Calculated properties

| Compound | Symmetry | Method | Remark | Result |
|---|---|---|---|---|
| Ta₃Nb₆W | P2₁/m | r²SCAN | - | ΔE_f -0.01 eV atom⁻¹ |
| Mg₂Au₅Zn | Pbam | r²SCAN | - | imaginary dielectric function ε_2 (interband only) at 3 eV 5.3; imaginary dielectric function ε_2 (interband only) at 5 eV 3.8 |
| Sc₆PdGe₂ | P-62m | r²SCAN | - | 4p-projected electron count per Ge site in the occupied bands 3.5; occupied Ge 4p band centre relative to E_F -2.26 eV |
| Mg₂RuH₄ | Cmcm | r²SCAN | - | abs(C_Q) for Ru 34.4 MHz; highest-frequency Ru NQR line 9.36 MHz |
| SrCa₅Ag₆ | P2/m | r²SCAN | - | mean Bader effective charge Q_B of Sr 1.27 e; mean Bader effective charge Q_B of Ca 1.34 e; mean Bader effective charge Q_B of Ag -1.33 e |
| Mg₂RuZn₆ | C2/m | r²SCAN | elastically unstable | elastic modulus c46 -10.2 GPa |
| LiTlReCl₆ | P-31c | r2SCAN+rVV10 | - | average atomic basin volume of lithium from Bader analysis 3.5 Å^3; average atomic basin volume of thallium from Bader analysis 32.8 Å^3; average atomic basin volume of rhenium from Bader analysis 13.4 Å^3; average atomic basin volume of chlorine from Bader analysis 30.5 Å^3 |
| SrSnTe₃ | Pnma | r2SCAN+rVV10 | - | ΔE_f -0.90 eV atom⁻¹ |
| Li2V6O13 | C2/m | r2SCAN+U | - | theoretical E_gap 0.00 eV |
| Mg₃Ag₄Sn₂ | C2/m | r²SCAN | - | electronic density of states at the Fermi level N(E_F) 0.25 per eV per atom |
| Hf₂Pd | Fd-3m | r²SCAN | - | optical dielectric constant (real part, 633 nm) 7.4; optical dielectric constant (imaginary part, 633 nm) 18 |
| La₃Fe₂Ga₉ | Immm | r²SCAN | - | La 5d PDOS at E_F (states/eV/La atom) 0.62; La 4f PDOS at E_F (states/eV/La atom) 0.077; Fe 3d PDOS at E_F (states/eV/Fe atom) 0.68; Ga 4s PDOS at E_F (states/eV/Ga atom) 0.034; Ga 4p PDOS at E_F (states/eV/Ga atom) 0.20 |